[r²SCAN+rVV10 with HSE06 band edges] monoclinic ZnV2O6 (201) on orthorhombic SiS2 (100): valence band discontinuity ΔE_v (positive if higher in ZnV2O6) = -1.82 eV, conduction band discontinuity ΔE_c (positive if higher in ZnV2O6) = -2.11 eV
[r²SCAN+rVV10 with HSE06 band edges] cubic BaS (100) on tetragonal Zr3GeO8 (001): valence band discontinuity ΔE_v (positive if higher in BaS) = 2.58 eV, conduction band discontinuity ΔE_c (positive if higher in BaS) = -0.07 eV
[r²SCAN+rVV10 with HSE06 band edges] Fm-3m RbBr(110) on F-43m GaAs(110): valence band discontinuity ΔE_v (positive if higher in RbBr) = -3.41 eV, conduction band discontinuity ΔE_c (positive if higher in RbBr) = 0.64 eV
[r²SCAN+rVV10 with HSE06 band edges] rhombohedral MoS2 (0001) on tetragonal Ca4Sb2O (001): valence band discontinuity ΔE_v (positive if higher in MoS2) = -0.98 eV, conduction band discontinuity ΔE_c (positive if higher in MoS2) = -0.94 eV
[r²SCAN+rVV10 with HSE06 band edges] tetragonal Ba2HfS4 (001) on orthorhombic RbO (001): valence band discontinuity ΔE_v (positive if higher in Ba2HfS4) = -1.12 eV, conduction band discontinuity ΔE_c (positive if higher in Ba2HfS4) = -3.00 eV
[r²SCAN+rVV10 with HSE06 band edges] monoclinic HfO2 (11-1) on tetragonal HgCdTe2 (001) [zincblende (100)]: valence band discontinuity ΔE_v (positive if higher in HfO2) = -2.93 eV, conduction band discontinuity ΔE_c (positive if higher in HfO2) = 2.31 eV
[hybrid DFT (HSE06)] cubic AlP (110) on tetragonal ZnSiAs2 (110), fit 2 (remark: this method missed its lab check): valence band discontinuity ΔE_v (positive if higher in AlP) = -0.90 eV, conduction band discontinuity ΔE_c (positive if higher in AlP) = -0.33 eV
[r²SCAN+rVV10 with HSE06 band edges] tetragonal TmOI (001) on cubic K2O (111) (remark: 4f levels left out): valence band discontinuity ΔE_v (positive if higher in TmOI) = -2.97 eV, conduction band discontinuity ΔE_c (positive if higher in TmOI) = -2.17 eV
[r²SCAN+rVV10 with HSE06 band edges] SiO2 (001) (P4_12_12) on orthorhombic antiperovskite Ba3GeO (010): valence band discontinuity ΔE_v (positive if higher in SiO2) = -5.97 eV, conduction band discontinuity ΔE_c (positive if higher in SiO2) = 1.00 eV
[r²SCAN+rVV10 with dielectric-dependent hybrid r²SCAN band edges] F-43m InAs(100) on F-43m ZnTe(100), fit 2: valence band discontinuity ΔE_v (positive if higher in InAs) = -0.03 eV
[r²SCAN+rVV10 with HSE06 band edges] Fm-3m SrTe(100) on I41/a SrMoO4(001): valence band discontinuity ΔE_v (positive if higher in SrTe) = 3.73 eV, conduction band discontinuity ΔE_c (positive if higher in SrTe) = 0.75 eV
[r²SCAN+rVV10 with HSE06 band edges] cubic LaAlO3 (110) on cubic Y2O3 (110): valence band discontinuity ΔE_v (positive if higher in LaAlO3) = -0.15 eV, conduction band discontinuity ΔE_c (positive if higher in LaAlO3) = -0.96 eV
[r²SCAN+rVV10 with HSE06 band edges] orthorhombic InVO4 (011) on tetragonal ZnSiAs2 (100): valence band discontinuity ΔE_v (positive if higher in InVO4) = -3.65 eV, conduction band discontinuity ΔE_c (positive if higher in InVO4) = -0.70 eV
[r²SCAN+rVV10 with HSE06 band edges] tetragonal SnO2 (101) on orthorhombic FeP2 (001): valence band discontinuity ΔE_v (positive if higher in SnO2) = -3.09 eV, conduction band discontinuity ΔE_c (positive if higher in SnO2) = -1.86 eV
[r²SCAN+rVV10 with HSE06 band edges] orthorhombic MoO3 (100) on trigonal AgScSe2 (10-14): valence band discontinuity ΔE_v (positive if higher in MoO3) = -2.86 eV, conduction band discontinuity ΔE_c (positive if higher in MoO3) = -1.01 eV
[r²SCAN+rVV10 with HSE06 band edges] P-4m2 AlInP2(112) [zincblende (110)] on P-3m1 SrZn2As2(10-11): valence band discontinuity ΔE_v (positive if higher in AlInP2) = -0.90 eV, conduction band discontinuity ΔE_c (positive if higher in AlInP2) = 0.20 eV